DFT results

r2SCAN meta-GGA run on TlMn(SeO4)2 in C2/m finished: mean Bader charge (Tl) = 0.89 e, mean Bader charge (Mn) = 1.93 e, mean Bader charge (Se) = 2.96 e, mean Bader charge (O) = -1.09 e
r2SCAN meta-GGA run on orthorhombic Al₃Pd₂Ca₃ in #62 finished: mean Bader charge (Ca) = 1.35 e, mean Bader charge (Pd) = -2.63 e, mean Bader charge (Al) = 0.40 e
r2SCAN meta-GGA run on monoclinic Au₃Pd₆V in #11 finished: mean Bader charge (V) = 1.27 e, mean Bader charge (Pd) = -0.15 e, mean Bader charge (Au) = -0.12 e
r2SCAN meta-GGA run on cubic Al₁₂CuSc₄ in #229 finished: mean Bader charge (Sc) = 1.33 e, mean Bader charge (Cu) = -2.72 e, mean Bader charge (Al) = -0.22 e
r2SCAN meta-GGA run on hexagonal CsCmO₂ in #194 finished: mean Bader charge (Cs) = 0.78 e, mean Bader charge (Cm) = 2.03 e, mean Bader charge (O) = -1.40 e
r2SCAN meta-GGA run on Ca(AsF3)(AsF6)2 in P212121 finished: mean Bader charge (Ca) = 1.76 e, mean Bader charge (As) = 2.90 e, mean Bader charge (F) = -0.70 e
r²SCAN+U run on rhombohedral V₂Co₂BaO₈ in #148 finished: mean Bader charge (Ba) = 1.67 e, mean Bader charge (Co) = 1.46 e, mean Bader charge (V) = 2.24 e, mean Bader charge (O) = -1.13 e
r²SCAN+rVV10 run on triclinic C₄H₁₂BKO₁₂Sr in #1 finished: mean Bader charge (K) = 0.89 e, mean Bader charge (Sr) = 1.71 e, mean Bader charge (H) = 0.53 e, mean Bader charge (B) = 2.42 e, mean Bader charge (C) = 1.12 e, mean Bader charge (O) = -1.32 e
r²SCAN+rVV10 run on monoclinic Zr₂PuK₃Te₆ in #12 finished: mean Bader charge (K) = 0.78 e, mean Bader charge (Pu) = 1.47 e, mean Bader charge (Zr) = 1.71 e, mean Bader charge (Te) = -1.20 e
r2SCAN meta-GGA run on tetragonal AuNi₂Nb₂ in #127 finished: mean Bader charge (Nb) = 1.32 e, mean Bader charge (Ni) = -0.81 e, mean Bader charge (Au) = -1.02 e
r2SCAN meta-GGA run on monoclinic SnPuNa₂S₄ in #10 finished: mean Bader charge (Na) = 0.86 e, mean Bader charge (Pu) = 1.83 e, mean Bader charge (Sn) = 1.31 e, mean Bader charge (S) = -1.22 e
r²SCAN+rVV10 run on monoclinic VRbFrS₃ in #12 finished: mean Bader charge (Fr) = 0.83 e, mean Bader charge (Rb) = 0.83 e, mean Bader charge (V) = 1.51 e, mean Bader charge (S) = -1.05 e